- MgNiO3 [R-3], (0001) surface, 13.5 Å film: r²SCAN+rVV10 surface energy 1.20 J m⁻²